Formula; Case; Method; Remark; Surface-modification-induced change in vacuum level relative to the electrostatic potential at the slab center [eV]
initially bare wurtzite ZnO(10-10), after adsorbing 1.5 HCl per nm²; 1.34 nm² cell; HSE06//r²SCAN+rVV10; -; 0.89
rearranged fluorinated β-Ga2O3(010) surface (terminal and bridging F) at an adsorbed HF coverage of 5.8 nm⁻²; 1.37 nm² cell; HSE06//r²SCAN+rVV10; a rebuilt layer, which a real surface needn't reach; -1.88
Si0.5Ge0.5(100), with OH on each dimer's Si and H on its Ge, on alternate sides of the row, after replacing 3.3 OH per nm² by F; 1.23 nm² cell; rev-vdW-DF2//r²SCAN+rVV10; "one random arrangement of the alloy; r2SCAN+rVV10 missed its lab check on level shifts"; 0.99
initially bare GaAs(110), after adsorbing 6.7 HF per nm²; 1.35 nm² cell; RPBE//r²SCAN+rVV10; r2SCAN+rVV10 missed its lab check on level shifts; 1.55
initially clean rutile SnO2(110) with 7.0 adsorbed HCl molecules per nm²; 1.29 nm² cell; rev-vdW-DF2//r²SCAN+rVV10; "a rebuilt layer, which a real surface needn't reach; sensitive to the slab's thickness"; 0.33
GaN(0001) with 75% of the surface Ga atoms terminated by OH and 25% by H2O, after replacement of 2.9 OH/nm² with Cl; 1.05 nm² cell; RPBE//r²SCAN+rVV10; "the polar slab has an unscreened field; the starting surface has a lower form"; 0.41
H/InP(110) with 10.9 H atoms nm⁻² adsorbed on the originally clean surface; 1.47 nm² cell; rev-vdW-DF2//r²SCAN+rVV10; "a rebuilt layer, which a real surface needn't reach; r2SCAN+rVV10 missed its lab check on level shifts"; 0.21
Si(110), with one H on each top Si atom, after replacing 7.2 H per nm² by Cl; 1.25 nm² cell; HSE06//r²SCAN+rVV10; r2SCAN+rVV10 missed its lab check on level shifts; 1.15
hydroxylated m-HfO2(-111) (2.3 nm⁻² terminal OH, 2.3 nm⁻² bridging OH) with 0.8 nm⁻² adsorbed HF; 1.31 nm² cell; RPBE//r²SCAN+rVV10; -; 0.00
initially clean Ge(100)-p(2×2) with buckled dimers after adsorption of 1.6 Br atoms per nm²; 1.28 nm² cell; r²SCAN+rVV10; this method missed its lab check on level shifts; 0.46
reconstructed, initially clean β-Si3N4(0001) slab with 3 F substituted for each of 2.7 N atoms per nm²; 1.50 nm² cell; RPBE//r²SCAN+rVV10; "a rebuilt layer, which a real surface needn't reach; this coverage is unstable against its neighbours, or a lower structure was missed"; 0.81
Cl-substituted hydroxylated MgO(111) (13.1 bridging OH/nm² before substitution, 6.6 OH/nm² replaced); 0.92 nm² cell; r²SCAN+rVV10; -; 3.70
initially bare AlN(10-10), after adsorbing 8.6 F per nm²; 0.93 nm² cell; RPBE//r²SCAN+rVV10; a rebuilt layer, which a real surface needn't reach; 1.72
clean amorphous InGaZnO4 surface after O-to-S exchange at 3.4 sites per nm²; 1.16 nm² cell; r²SCAN+rVV10; one patch of a glass that a learned potential made; 0.14
initially bare α-quartz SiO2(0001), closed by siloxane bridges, after replacing 7.0 O per nm² by 2 F each; 1.44 nm² cell; RPBE//r²SCAN+rVV10; a rebuilt layer, which a real surface needn't reach; 0.62
4H-SiC(0001), with one H on each top Si atom, after adsorbing 2.0 O per nm²; 0.98 nm² cell; HSE06//r²SCAN+rVV10; "a rebuilt layer, which a real surface needn't reach; on the hexagonally stacked one of this polytype's two terraces; r2SCAN+rVV10 missed its lab check on level shifts"; -0.26
hydroxylated (001) surface of anatase TiO2, carrying 4.7 terminal OH per nm², with 0.8 HF per nm² adsorbed; 1.28 nm² cell; r²SCAN+rVV10; a rebuilt layer, which a real surface needn't reach; -0.17
S-substituted monoclinic ZrO2(-111) (6.8 O/nm² replaced, initially bare surface); 1.33 nm² cell; rev-vdW-DF2//r²SCAN+rVV10; -; 1.38
initially clean amorphous Al2O3 after adsorption of 9.9 HCl/nm²; 1.11 nm² cell; rev-vdW-DF2//r²SCAN+rVV10; "a rebuilt layer, which a real surface needn't reach; one patch of a glass that a learned potential made"; 1.40
a rearranged form of amorphous Ta2O5 with OH, after adsorbing 0.8 HF per nm²; 1.27 nm² cell; rev-vdW-DF2//r²SCAN+rVV10; one patch of a glass that a learned potential made; 0.31
initially bare bixbyite In2O3(111), after replacing 3.4 O per nm² by S; 1.78 nm² cell; RPBE//r²SCAN+rVV10; -; 0.60
initially bare bixbyite-type Y2O3(111) after O → 2 Cl exchange at 6.2 O sites per nm²; 1.94 nm² cell; HSE06//r²SCAN+rVV10; a rebuilt layer, which a real surface needn't reach; 2.46
monolayer MoS2 with 2.9 × 10¹⁴ cm⁻² of adsorbed chlorine; 1.40 nm² cell; HSE06//r²SCAN+rVV10; "a rebuilt layer, which a real surface needn't reach; this coverage is unstable against its neighbours, or a lower structure was missed"; 0.60